[transition-state theory on r2SCAN+rVV10] clean (001) surface of silicon with 2×1 periodicity, reaction PH3(g) → PH2* + H* (dissociative adsorption; PH2 goes to the Si atom and H to the Ge atom) at the two atoms of one dimer (bare Si and bare Ge), surface cell area 2.36 nm² (remark: this method missed its lab check on barriers): log10 of the surface reaction rate constant in s⁻¹, starting from the adsorbed state, at 1000 °C = 9.5
[transition-state theory on RPBE//r2SCAN+rVV10] hydroxylated (101) surface of α-cristobalite SiO2, 4.9 OH nm⁻², all single silanols, reaction O-AlMe2* → O-Al(CH2)* + CH4 (hydrogen transfer between ligands; following O-H* + AlMe3 → O-AlMe2* + CH4; the grafted Al is bonded to one O and one OH of the surface), surface cell area 1.63 nm² (remark: not checked against measurements; a lower path may exist): log10 of the rate coefficient for crossing the barrier, in s⁻¹, at 100 °C = -26.2, log10 of the rate coefficient for crossing the barrier, in s⁻¹, at 200 °C = -17.9, log10 of the rate coefficient for crossing the barrier, in s⁻¹, at 300 °C = -12.5, log10 of the rate coefficient for crossing the barrier, in s⁻¹, at 400 °C = -8.6
[transition-state theory on r2SCAN+rVV10] hydrogen-passivated silicon (110) surface outside the reaction site, reaction CH3* + H* → CH4(g) (recombinative desorption) at two top atoms that surface each other across a trough (Si-CH3 and Si-H), surface cell area 1.25 nm² (remark: this method missed its lab check on barriers): log10 k (s⁻¹) for barrier crossing from the initial state of the path, 400 °C = -8.3, log10 k (s⁻¹) for barrier crossing from the initial state of the path, 600 °C = -3.3, log10 k (s⁻¹) for barrier crossing from the initial state of the path, 800 °C = -0.2, log10 k (s⁻¹) for barrier crossing from the initial state of the path, 1000 °C = 1.9
[transition-state theory on HSE06-D3(BJ)//r2SCAN+rVV10] clean (001) surface of germanium with 2×1 periodicity, reaction Al (adatom) + Ge (top layer) → Al (top layer) + Ge (adatom) (an adatom's exchange into the top layer), surface cell area 2.56 nm² (remark: not checked against measurements): log10 of the rate coefficient for crossing the barrier, in s⁻¹, at 300 °C = 7.4, log10 of the rate coefficient for crossing the barrier, in s⁻¹, at 400 °C = 8.2, log10 of the rate coefficient for crossing the barrier, in s⁻¹, at 500 °C = 8.8
[transition-state theory on ωB97M-V//r2SCAN+rVV10 with a CCSD(T) cluster correction] β-Si3N4(0001) with 6.0 × 10^14 cm⁻² NH2 and 6.0 × 10^14 cm⁻² NH, etch step (*N)2(*NH)Si(NH2) + HF(g) + HF(g) → (*N)2(*NH)SiF + HF(g) + NH3(g) (HF replacing NH2, with a second HF as the proton's relay), surface unit cell of 1.50 nm² (remark: r2SCAN+rVV10 missed its lab check on barriers; a higher saddle may lie on the way; the saddle covers only a later part of the step): log10 k (k in s⁻¹) at 25 °C, starting from an intermediate = -7.4, log10 k (k in s⁻¹) at 250 °C, starting from an intermediate = 1.3, log10 k (k in s⁻¹) at 600 °C, starting from an intermediate = 5.9
[transition-state theory on r2SCAN+rVV10] F-covered amorphous Al2O3 (7.2 F atoms/nm²), ligand transfer F* + AlCl(CH3)2 → Cl* + AlF(CH3)2, which hands Cl to a top Al atom (originally bonded to 2 O and 2 F), surface unit cell of 1.11 nm² (remark: this method missed its lab check on barriers; a higher saddle may lie on the way; one patch of a glass that a learned potential made; the products lie above the transition state; the surface is metastable, as it has a lower form): log10 of the surface reaction rate constant in s⁻¹ at 150 °C, from the adsorbed state = 3.3, log10 of the surface reaction rate constant in s⁻¹ at 250 °C, from the adsorbed state = 5.1, log10 of the surface reaction rate constant in s⁻¹ at 350 °C, from the adsorbed state = 6.4
[transition-state theory on r2SCAN+rVV10] slab of Ge(110) whose top-layer atoms are each capped with one H, etch step (*Ge)(*GeH)2GeH + HF(g) + NH3(g) → (*Ge)(*GeH)2GeF + H2(g) + NH3(g) (HF replacing H, with NH3 as the proton's relay), 1.36 nm² supercell (remark: this method missed its lab check on barriers): log10 k (k in s⁻¹, reaction from the adsorbed state, 25 °C) = -9.4, log10 k (k in s⁻¹, reaction from the adsorbed state, 250 °C) = -0.4, log10 k (k in s⁻¹, reaction from the adsorbed state, 600 °C) = 4.4
[transition-state theory on r2SCAN+rVV10] GaN(10-10) passivated with NH2 on Ga and H on N, one on each top-layer atom, reaction N-H* + Hf(NMe2)4 → N-Hf(NMe2)3* + HNMe2 (first ligand exchange), surface cell area 0.99 nm² (remark: this method missed its lab check on barriers): log10 of the surface reaction rate constant in s⁻¹, starting from the adsorbed state, at 100 °C = 4.7, log10 of the surface reaction rate constant in s⁻¹, starting from the adsorbed state, at 200 °C = 6.2, log10 of the surface reaction rate constant in s⁻¹, starting from the adsorbed state, at 300 °C = 7.2, log10 of the surface reaction rate constant in s⁻¹, starting from the adsorbed state, at 400 °C = 7.9
[transition-state theory on rev-vdW-DF2//r2SCAN+rVV10] clean (001) surface of silicon with 2×1 periodicity, reaction P (adatom) + Si (top layer) → P (top layer) + Si (adatom) (an adatom's exchange into the top layer), surface cell area 2.36 nm² (remark: not checked against measurements; a bare dimer is flat rather than buckled in some state; a lower path may exist; a structure isn't fully relaxed; its electronic state is in doubt; the path was followed in a higher electronic state): log10 of the rate coefficient for crossing the barrier, in s⁻¹, at 400 °C = 0.5, log10 of the rate coefficient for crossing the barrier, in s⁻¹, at 600 °C = 3.3, log10 of the rate coefficient for crossing the barrier, in s⁻¹, at 800 °C = 5.1, log10 of the rate coefficient for crossing the barrier, in s⁻¹, at 1000 °C = 6.4
[transition-state theory on HSE06-D3(BJ)//r2SCAN+rVV10] α-AlF3(01-12) at its sixfold site, ligand transfer F* + AlCl(CH3)2 → Cl* + AlF(CH3)2, which hands Cl to a top Al atom (originally bonded to 6 F), 1.92 nm² cell (remark: r2SCAN+rVV10 missed its lab check on barriers; a higher saddle may lie on the way; a lower path may exist; the products lie above the transition state): log10 of the surface reaction rate constant in s⁻¹ at 150 °C, from the adsorbed state = -3.3, log10 of the surface reaction rate constant in s⁻¹ at 250 °C, from the adsorbed state = -0.3, log10 of the surface reaction rate constant in s⁻¹ at 350 °C, from the adsorbed state = 1.8
[transition-state theory on ωB97M-V//r2SCAN+rVV10] m-ZrO2(-111), clean surface, ligand transfer O* + SOCl2 → O-SOCl* + Cl*, which hands Cl to a top Zr atom (originally bonded to 6 O), surface unit cell of 1.33 nm² (remark: not checked against measurements; the ligand ends on another atom): log10 of the surface reaction rate constant in s⁻¹ at 150 °C, from the adsorbed state = 11.4, log10 of the surface reaction rate constant in s⁻¹ at 250 °C, from the adsorbed state = 11.6, log10 of the surface reaction rate constant in s⁻¹ at 350 °C, from the adsorbed state = 11.7
[transition-state theory on r2SCAN+rVV10] clean (001) surface of germanium with 2×1 periodicity, reaction As (adatom) + Ge (top layer) → As (top layer) + Ge (adatom) (an adatom's exchange into the top layer), surface cell area 2.56 nm² (remark: not checked against measurements): log10 of the rate coefficient for crossing the barrier, in s⁻¹, at 300 °C = 3.9, log10 of the rate coefficient for crossing the barrier, in s⁻¹, at 400 °C = 5.2, log10 of the rate coefficient for crossing the barrier, in s⁻¹, at 500 °C = 6.2
[transition-state theory on HSE06-D3(BJ)//r2SCAN+rVV10] otherwise H-covered 4H-SiC(11-20), reaction SiH3* → SiH2* + H* (decomposition of an adsorbed fragment; the group's H moves to a surface C atom that is bonded to its site) at two bonded surface atoms (Si-SiH3 and bare C), 1.07 nm² cell (remark: r2SCAN+rVV10 missed its lab check on barriers): log10 of the rate coefficient for crossing the barrier, in s⁻¹, at 1100 °C = 8.9, log10 of the rate coefficient for crossing the barrier, in s⁻¹, at 1350 °C = 9.5, log10 of the rate coefficient for crossing the barrier, in s⁻¹, at 1600 °C = 10.0
[transition-state theory on HSE06-D3(BJ)//r2SCAN+rVV10] LaF3(0001) slab, ligand transfer F* + TiCl4 → Cl* + TiFCl3, which hands Cl to a top La atom (originally bonded to 9 F), surface unit cell of 1.33 nm² (remark: r2SCAN+rVV10 missed its lab check on barriers; a higher saddle may lie on the way; other bonds change too; the products lie above the transition state; the saddle may be that of another motion): log10 of the surface reaction rate constant in s⁻¹ at 150 °C, from the adsorbed state = 8.1, log10 of the surface reaction rate constant in s⁻¹ at 250 °C, from the adsorbed state = 8.9, log10 of the surface reaction rate constant in s⁻¹ at 350 °C, from the adsorbed state = 9.4
[transition-state theory on r2SCAN+rVV10] amorphous Si2N2O with surface concentrations [NH2] = 1.7 nm⁻², [OH] = 3.4 nm⁻² and [NH] = 3.4 nm⁻², etch step (*NH)(*O)SiF2 + HF(g) + H2O(g) → (*O)SiF3···*NH2 + H2O(g) (HF adding across the Si-N back bond, with H2O as the proton's relay; once the site has reacted with 1 HF), 1.18 nm² cell, at the silicon atom that initially has bonds of 1.58 and 1.60 Å to fluorine, 1.62 Å to oxygen and 1.68 Å to nitrogen (remark: this method missed its lab check on barriers; a lower path may exist; its edge-sharing tetrahedra may be unusually reactive; one patch of a glass that a learned potential made; one site of one small amorphous model; the surface is metastable, as it has a lower form): log10 k (k in s⁻¹, reaction from the adsorbed state, 25 °C) = -8.8, log10 k (k in s⁻¹, reaction from the adsorbed state, 250 °C) = 0.0, log10 k (k in s⁻¹, reaction from the adsorbed state, 600 °C) = 4.6
[transition-state theory on RPBE//r2SCAN+rVV10] otherwise H-covered GaN(0001), reaction NH2* + H* → NH3(g) (recombinative desorption) at two neighbouring top atoms (B-NH2 and Ga-H), H on three top atoms in four, 1.05 nm² cell (remark: r2SCAN+rVV10 missed its lab check on barriers; the products lie above the transition state; the reference surface relaxed to a lower form): log10 of the rate coefficient for crossing the barrier, in s⁻¹, at 700 °C = 6.5, log10 of the rate coefficient for crossing the barrier, in s⁻¹, at 900 °C = 7.6, log10 of the rate coefficient for crossing the barrier, in s⁻¹, at 1100 °C = 8.3